| crystal | symmetry | method | result | experiment |
|---|---|---|---|---|
| IrCeSi | P2₁3, cubic | DFT (r2SCAN) | mean Bader atomic volume of cerium 21.1 Å3; mean Bader atomic volume of iridium 28.9 Å3; mean Bader atomic volume of silicon 13.8 Å3 | - |
| SnCu₅ | C2/m, monoclinic | DFT (r2SCAN) | interband ε_2 at 0.5 eV 49; interband ε_2 at 0.75 eV 33; interband ε_2 at 1 eV 19; interband ε_2 at 1.25 eV 11; interband ε_2 at 1.5 eV 6.8; interband ε_2 at 2 eV 10 | - |
| V₂ZnO₄ | Cm, monoclinic | hybrid DFT (HSE06) | maximum absolute local magnetic moment on V (atomic-sphere integration) 1.52 Bohr magnetons | V2ZnO4 (phase not stated): ordered moment = 0.8 μB (for V, 4.2 K) |
| MoYC₂ | Pnma, orthorhombic | DFT (r2SCAN) | average interband contribution to Im(ε) in the 800–2500 nm range 25 | - |
| K3AgAu2Cl9 | P-3m1 | r2SCAN+rVV10 | reflectivity at 450 nm 2 %; reflectivity at 550 nm 19 %; reflectivity at 633 nm 51 %; reflectivity at 650 nm 58 % | - |
| PtPd₂Mg₃Sc₃ | P6̄2m, hexagonal | DFT (r2SCAN) | interband ε_2 at 0.5 eV 101; interband ε_2 at 0.75 eV 56; interband ε_2 at 1 eV 34; interband ε_2 at 1.25 eV 25; interband ε_2 at 1.5 eV 23; interband ε_2 at 2 eV 13 | - |
| monoclinic LiV₂P₃O₁₂ | - | r2SCAN+U | principal EFG component V_zz at the Li site -0.142 ×10²¹ V/m²; EFG asymmetry parameter η at the Li site 0.54; magnitude of C_Q(Li) 0.138 MHz; highest-frequency Li NQR line 0.072 MHz | - |
| RhLi₃O₃ | R3̄, rhombohedral | hybrid DFT (HSE06) | computed smallest direct band-gap energy E_g,dir 3.64 eV; computed band-gap energy (incl. SOC) 3.54 eV | - |
| CsK2ZnH5 | I4/mcm | DFT (r2SCAN) | effective mass of holes in the a–b plane 2.7 m_e; hole effective mass along the c axis 0.51 m_e | - |
| LiNaS | Pnma, orthorhombic | r2SCAN shifted to the HSE06 gap | n(0) 1.95; high-frequency dielectric constant 3.82; n at 589 nm 2.02; birefringence Δn at long wavelengths 0.018; birefringence at 589 nm 0.022; Abbe value 22 | - |
| Al₁₆Rh₃ | Ccce, orthorhombic | DFT (r2SCAN) | formation energy -0.45 eV/atom | - |
| Rh4Si3Sb | Pm | DFT (r2SCAN) | single-crystal elastic constant C44 95.9 GPa; single-crystal elastic constant C55 97.3 GPa; single-crystal elastic constant C66 93.2 GPa; single-crystal elastic constant C15 -8.8 GPa; single-crystal elastic constant C25 -2.3 GPa; single-crystal elastic constant C35 23.1 GPa | - |
| Ba3Pt2Zn2 | Immm | DFT (r2SCAN) | formation energy -0.63 eV/atom | - |
| Au₄Cu₂Sr₃ | C2/m, monoclinic | DFT (r2SCAN) | single-crystal elastic constant C46 3.4 GPa | - |
| SnZrPo | P4/nmm, tetragonal | r2SCAN+rVV10 | computed band-gap energy (incl. SOC) 0.00 eV | - |
| TcPbNa₂F₈ | P2/m, monoclinic | r2SCAN shifted to the HSE06 gap | lowest photon energy with direct absorption coefficient α_dir ≥ 1 μm⁻¹ 3.85 eV; computed absorption edge offset above E_g 0.02 eV; lowest photon energy with direct absorption coefficient α_dir ≥ 10 μm⁻¹ 3.89 eV; direct absorption coefficient at 589 nm 0.00 per μm; theoretical maximum power conversion efficiency of a 0.5 μm thick solar cell from direct absorption 0.2 % | - |
| Ir₅W₄Nb | P4/mmm, tetragonal | DFT (r2SCAN) | NN W–Ir separation 2.72 Å; shortest Nb–Nb distance 2.78 Å | - |
| Ni₂CoZr | P4/mmm, tetragonal | DFT (r2SCAN) | plasma frequency ω_p 3.62 eV; r.m.s. Fermi speed 3.32 ×10⁵ m/s; interconnect figure of merit ρλ 18.0 ×10⁻¹⁶ Ω m²; smallest intraband plasma frequency 3.49 eV; largest principal value of ω_p 3.86 eV; electrical resistivity times electron mean free path (ρ·λ) for transport along the best axis 13.2 ×10⁻¹⁶ Ω m² | - |
| Sc₆As₅S | C2/m, monoclinic | DFT (r2SCAN) | Fermi-level DOS projected onto Sc 3d orbitals (per eV per Sc atom) 0.30; Fermi-level DOS projected onto As 4s orbitals (per eV per As atom) 0.001; Fermi-level DOS projected onto As 4p orbitals (per eV per As atom) 0.051; Fermi-level DOS projected onto S 3p orbitals (per eV per S atom) 0.032 | - |
| Ti10FeAs5 | I422 | DFT (r2SCAN) | mean net atomic charge of Ti from Bader analysis 1.04 e; mean net atomic charge of Fe from Bader analysis -1.44 e; mean net atomic charge of As from Bader analysis -1.79 e | - |
| W₂KCs₃S₈ | P3̄m1, trigonal | r2SCAN+rVV10 | NN W–S separation 2.16 Å; NN K–S separation 3.02 Å; NN Cs–S separation 3.47 Å | - |
| AuMg₁₁Sr | C2/m, monoclinic | DFT (r2SCAN) | optical absorption per unit volume of a small spherical particle in water between 400 and 700 nm 11 μm²/μm³; optical absorption per unit volume of a small spherical particle in water between 700 and 1350 nm 2.5 μm²/μm³ | - |
| NpCa₂Cs₂S₆ | C2/m, monoclinic | r2SCAN+rVV10 | formation energy -1.78 eV/atom | - |
| AgIO4 | I41/a | DFT (r2SCAN) | Ag 4d orbital occupancy per atom 9.9; mean energy of the filled silver 4d states measured from the valence band edge -0.84 eV; I 5p orbital occupancy per atom 1.6; mean energy of the filled iodine 5p states measured from the valence band edge -6.35 eV; O 2p orbital occupancy per atom 4.9; mean energy of the filled oxygen 2p states measured from the valence band edge -3.32 eV | - |